With r2SCAN, we obtain for LiAgCo2O4 in P63/mmc a net magnetic moment of 0.00 μB/atom.